Computed values

According to vdW-DF3-opt1, TiRhPdCu [Pmmm, no. 47] has a ΔEf of -0.58 eV atom⁻¹.
According to DFT-PBEsol, D022 TaPt₃ has a ΔEf of -0.73 eV atom⁻¹.
According to DFT-PBEsol, Ga₂B₄As₃N₃ [P3m1, no. 156] has a ΔEf of -0.22 eV atom⁻¹.
At the DFT-PBEsol level, GaAl₅P₃As₃ [P3m1, no. 156] shows a ΔEf of -0.47 eV atom⁻¹.
According to DFT-PBEsol, ordered PbS₀.₂₅Se₀.₇₅ [P4/mmm, no. 123] has a ΔEf of -0.54 eV atom⁻¹.
According to r2SCAN+rVV10, Ga2AlIn2Sb5 [R3m] (remark: doubtful: it includes the strain energy of another functional's geometry) has a ΔEf of -0.19 eV atom⁻¹.
At the SOGGA level, CaNiN [P42/mmc] shows a ΔEf of -0.72 eV atom⁻¹.
According to DFT-r2SCAN, TiVC [P2₁/m, no. 11] has a ΔEf of -0.64 eV atom⁻¹.
At the GAM level, Ru4NiAu [P4/mmm] shows a ΔEf of 0.24 eV atom⁻¹.
At the SCAN level, TaNi [P4/nmm] shows a ΔEf of -0.23 eV atom⁻¹.
According to BEEF-vdW, Pb₃SnSe₂S₂ [C2/m, no. 12] has a ΔEf of -0.57 eV atom⁻¹.
According to DFT-PBEsol, Sn3Se4 [C2/m] has a ΔEf of -0.38 eV atom⁻¹.
According to DFT-HSE06, monoclinic HfO₂ (remark: doubtful: it includes the strain energy of another functional's geometry) has a ΔEf of -3.76 eV atom⁻¹. In experiments on HfO2 (P21/c), the formation enthalpy is -1113 kJ/mol (monoclinic, 298 K).
According to DFT-r2SCAN, ZrAgIn [P6₃/mmc, no. 194] has a ΔEf of -0.24 eV atom⁻¹.
According to DFT-PBEsol, Sr₄Mg₂SbAs₃ [Cm, no. 8] has a ΔEf of -1.04 eV atom⁻¹.
At the DFT-PBEsol level, TiCu₂Si [P4/mmm, no. 123] shows a ΔEf of -0.34 eV atom⁻¹.
At the GAM level, ordered YSe₀.₅S₀.₅ [R3m, no. 160] shows a ΔEf of -1.37 eV atom⁻¹.
According to vdW-DF3-opt1, Ga₂S₃ [Cmc2₁, no. 36] has a ΔEf of -0.72 eV atom⁻¹. In the lab, Ga2S3 (Cc) shows a formation enthalpy of -122.8 kcal/mol, or -1.065 eV/atom (298 K).
According to DFT-HSE06, Hg2Zn3S2Te3 [Imm2] has a ΔEf of -0.51 eV atom⁻¹.
At the MACE-MPA-0 (machine-learned potential) level, TaTi₂W₃ [P4/mmm, no. 123] shows a ΔEf of 0.03 eV atom⁻¹.
At the PET-MAD-S 1.6 (machine-learned potential) level, LuSc2F9 [R-3] shows a ΔEf of -4.25 eV atom⁻¹.
At the DFT (LDA) level, CaIn₄BiSb [Cm, no. 8] shows a ΔEf of -0.25 eV atom⁻¹.
According to DFT-HSE06, AgGaSe₂ [P4̄m2, no. 115] (remark: doubtful: it includes the strain energy of another functional's geometry) has a ΔEf of -0.55 eV atom⁻¹. Experiment gives AgGaSe2 (I-42d) a formation enthalpy of -239.4 kJ/mol (298 K, EMF).
At the DFT-PBEsol level, InGa₂PAs₂ [Cm, no. 8] shows a ΔEf of -0.28 eV atom⁻¹.
According to DFT-PBEsol, RuCo₂Ga [Fm3̄m, no. 225] has a ΔEf of 0.01 eV atom⁻¹.
At the vdW-DF-cx level, MoAu [Pmmn, no. 59] shows a ΔEf of 0.18 eV atom⁻¹.
According to r2SCAN+D4, NaBiS₂ [R3̄m, no. 166] has a ΔEf of -0.68 eV atom⁻¹.
According to LAK, Au₃VTe₄ [P4̄3m, no. 215] has a ΔEf of -0.23 eV atom⁻¹.
At the MACE-MPA-0 (machine-learned potential) level, MgZn₂Hg₂Te₅ [Imm2, no. 44] shows a ΔEf of -0.44 eV atom⁻¹.
According to DFT (LDA), cubic double perovskite Sr₂AlTaO₆ (remark: doubtful: it includes the strain energy of another functional's geometry) has a ΔEf of -3.52 eV atom⁻¹.
At the DFT (LDA) level, CaTlInBrCl₃ [Cm, no. 8] (remark: doubtful: it includes the strain energy of another functional's geometry) shows a ΔEf of -1.58 eV atom⁻¹.
According to DFT-HSE06, MgZnCdGe₃As₆ [P1, no. 1] has a ΔEf of -0.19 eV atom⁻¹.